Calculated properties

Within DFT (PBE), the lead zirconium iron oxide Pb2ZrFeO6 (#225) (remark: doubtful) is found to have a V/N of 12.7 Å³ per atom.